Computed values

eta-AuSn4 [Ccce, no. 68] (orthorhombic Aea2 starting geometry) was studied in r2SCAN, where its computed energy band gap equals 0.00 eV.
BaNiO2 [Cmcm] (+1.6% biaxial strain in the (100) plane) was studied in PBEsol (remark: doubtful), where its electron band mass equals 1.34 m₀.
Within r²SCAN+rVV10, Mo2W2S5Te3 [P3m1] is found to have an E_form of -0.66 eV/atom.
Within r2SCAN, Ba2TaO4 [I4/mmm] (-0.8% uniaxial strain along [001]) is found to have an electronic density of states near the Fermi level (within about 0.2 eV) of 0.293 states/eV per atom, an E(ε) − E(0) of 0.581 meV per atom and an axial stress under uniaxial loading (tensile positive) of -1.536 GPa.